Computed values

According to r2SCAN meta-GGA, Al$_{3}$BC (P6$_{3}$/mmc, hexagonal) has a convex hull distance ΔE$_{hull}$ of 8 meV per atom, a crystal binding energy relative to isolated atoms of 5.11 eV/atom and a density of 2.85 g/cm^3.